Al₂Ga₆Te₃Se₃S₂ [Pm, monoclinic] (at p = 3 GPa) was studied in PBE+D3(BJ), where its hole effective mass mh* harmonically averaged over directions equals 0.235 m0.
Pb₅SnS₄Se₂ [P1, triclinic] was studied in r2SCAN meta-GGA (remark: doubtful: the gap is so narrow that the bands may be inverted), where its hole effective mass mh* harmonically averaged over directions equals 0.110 m0.
Ge₃SnTi₂O₉ [P4/mmm, tetragonal] was studied in DFT (PBE), where its hole effective mass mh* harmonically averaged over directions equals 1.374 m0.
KLaHf₂O₆ [Amm2, orthorhombic] was studied in DFT (PBE), where its hole effective mass mh* harmonically averaged over directions equals 1.394 m0.
Within DFT (PBEsol), HfSiO₄ (hafnium orthosilicate) [Cmmm, orthorhombic] is found to have a hole effective mass mh* harmonically averaged over directions of 1.648 m0.
ZrTi₃O₈ [C222, orthorhombic] (uniaxial strain ε = +1% along [001]) was studied in GFN1-xTB (tight binding) (remark: doubtful), where its hole effective mass mh* harmonically averaged over directions equals 3.247 m0.
Within r2SCAN meta-GGA, Cd₃Mg₃S₅Se [P3m1, trigonal] is found to have a hole effective mass mh* harmonically averaged over directions of 0.573 m0.
Within rSCAN, Lu₂CH₂ [I4̄m2, tetragonal] is found to have a hole effective mass mh* harmonically averaged over directions of 0.487 m0.
TaNbN₂ [C2, monoclinic] (uniaxial strain ε = -3.6% along [100]) was studied in DFT (PBE), where its hole effective mass mh* harmonically averaged over directions equals 0.762 m0, its energy relative to the unstrained structure equals 29.30 meV per atom and its uniaxial stress σ (positive in tension) equals -24.13 GPa.
Ba2TiSnO6 [P4/mmm] (-1.2% uniaxial strain along [001]) was studied in r2SCAN meta-GGA (remark: doubtful), where its hole effective mass mh* harmonically averaged over directions equals 1.218 m0.
Within rev-vdW-DF2, Sn₃PtSe₈ [C2/m, monoclinic] (biaxial ε∥ = -1%, (001) plane) is found to have a hole effective mass mh* harmonically averaged over directions of 0.291 m0, an energy relative to the unstrained structure of 1.294 meV per atom and an average in-plane normal stress (+ tensile, − compressive) of -0.802 GPa.
HfSn₂GeO₈ [P2/m, monoclinic] was studied in DFT (PBE), where its hole effective mass mh* harmonically averaged over directions equals 1.708 m0.
Within MS2, Si₃GeSn₂ [Imm2, orthorhombic] is found to have a hole effective mass mh* harmonically averaged over directions of 0.153 m0.
NiWO4 [P2/c] was studied in DFT (PBEsol) (remark: doubtful), where its hole effective mass mh* harmonically averaged over directions equals 1.671 m0.
cubic strontium difluoride (biaxial ε∥ = +1.5%, (001) plane) was studied in PBE+D3(BJ), where its hole effective mass mh* harmonically averaged over directions equals 2.258 m0, its energy relative to the unstrained structure equals 2.606 meV per atom and its average in-plane normal stress (+ tensile, − compressive) equals 1.909 GPa.
Sb2O3 [Pccn] was studied in DFT (PBEsol), where its hole effective mass mh* harmonically averaged over directions equals 0.810 m0.